First-principles data

A (110) film of Pd2Au8Ag (about 8 Å thick (on the ordered crystal's own axes), with Ni for the outermost Au) was studied in hybrid DFT (HSE06) (remark: doubtful), where its vacuum work function equals 4.75 eV.

Within DFT (r2SCAN), InCu2(0 0 1) [Cmcm] (thickness t = 4.3 Å) is found to have a vacuum work function of 4.48 eV.

Within vdW-DF3-opt2, a (10-10) film of Sc3Pt2 (about 12 Å thick, with Ag for the outermost Pt) is found to have a vacuum work function of 4.01 eV.

SnMg2SrSi(1 0 0) [I4mm] (thickness t = 4.6 Å) was studied in DFT-LDA, where its vacuum work function equals 2.71 eV.

Within DFT-LDA, Ag3CaSr2(10-10) [P-3m1] (thickness t = 4.6 Å) is found to have a vacuum work function of 1.97 eV.

Within rev-vdW-DF2, Al6NbTi5(0 0 1) [Immm] (thickness t = 11.9 Å) is found to have a vacuum work function of 4.22 eV.

Within DFT (r2SCAN), Bi2GaIn(1 1 0) [C2/m] (thickness t = 8.5 Å) is found to have a vacuum work function of 4.09 eV.

Within DFT-LDA, V3ZrC4(11-20) [R-3m] (thickness t = 4.5 Å) is found to have a vacuum work function of 4.09 eV.

Within rev-vdW-DF2, NiIrScY(1 1 0) [F-43m] (thickness t = 11.6 Å) is found to have a vacuum work function of 3.72 eV.

A (11-20)-oriented film of PdPtLa2 (approximately 8 Å thick, {110} in cubic notation, with yttrium replacing the outermost lanthanum) was studied in DFT (PBEsol), where its vacuum work function equals 3.71 eV.

Ni2IrLa(11-20) [R3m] (thickness t = 8.4 Å) was studied in HISS+SOC, where its vacuum work function equals 3.42 eV.

Within DFT (PBEsol), Ag3Zr2(1 1 0) [I4/mmm] (thickness t = 7.1 Å) is found to have a vacuum work function of 4.06 eV.

Within DFT (r2SCAN), PtMnF6(10-10) [R-3] (thickness t = 7.6 Å) (remark: not the ground state) is found to have a vacuum work function of 7.29 eV.

Within hybrid DFT (HSE06), Au3Ca2Sr(1 0 1) [P4/mmm] (thickness t = 10.3 Å) is found to have a vacuum work function of 2.95 eV.

Within optB88-vdW, Ir4Sc2Mg2B(1 0 1) [I4/mmm] (thickness t = 4.7 Å) is found to have a vacuum work function of 4.62 eV.

Within SG4, Sc3SiTe2(0 1 0) [C2/m] (thickness t = 12.0 Å) is found to have a vacuum work function of 3.64 eV.

SnZnTi2(1 0 0) [I4/mmm] (thickness t = 6.0 Å) was studied in DFT (PBEsol), where its vacuum work function equals 4.06 eV.

In2AuBaGe(1 0 0) [I4mm] (thickness t = 7.0 Å) was studied in HSEsol, where its vacuum work function equals 3.72 eV.

barium cuprate(10-10) [P3121] (thickness t = 16.3 Å) was studied in DFT (PBEsol), where its vacuum work function equals 3.88 eV.

Within WC, a (110)-oriented film of Al2MnCr (approximately 10 Å thick) is found to have a vacuum work function of 4.42 eV.

Within hybrid DFT (HSE06), SnGaAg2Sr(0 1 0) [Imm2] (thickness t = 6.7 Å) is found to have a vacuum work function of 3.76 eV.

The (110) surface of Ca2LaRh [Cmcm] (3.7 Å film) was studied in hybrid DFT (HSE06), where its vacuum work function equals 2.52 eV.

Al4MgSr(10-10) [P6/mmm] (thickness t = 4.0 Å) was studied in hybrid DFT (HSE06), where its vacuum work function equals 4.39 eV.

Within HISS, a (110)-oriented film of PtRu3GeSi3 (approximately 11 Å thick) is found to have a vacuum work function of 4.98 eV.

Within DFT-LDA, a sheet of HfSeTe [P21/m] (2 layers) is found to have a vacuum work function of 5.14 eV.

Al2PtSrSi(1 0 0) [I4mm] (thickness t = 8.4 Å) was studied in SCAN+rVV10, where its vacuum work function equals 3.91 eV.

Y8C4Bi(1 1 0) [C2/m] (thickness t = 10.4 Å) was studied in DFT (PBEsol), where its vacuum work function equals 2.78 eV.

Within DFT-LDA, arsenopyrite-type FeAsSe(0 1 0) (thickness t = 11.6 Å) is found to have a vacuum work function of 4.73 eV.

WSTe(0 0 1) [F-43m] (thickness t = 10.2 Å) was studied in r2SCAN+D3(BJ), where its vacuum work function equals 4.82 eV.

Within r2SCAN+rVV10, Mg substituting for In in a sheet of GaInSeTe (1/9 substitution) (remark: doubtful) is found to have a vacuum work function of 5.29 eV.

Within HISS, the (100) surface of CoPdNi [C2/m] (10.6 Å film) is found to have a vacuum work function of 4.41 eV.

Within DFT (r2SCAN), WUC2(0 0 1) [Pnma] (thickness t = 11.0 Å) is found to have a vacuum work function of 4.87 eV.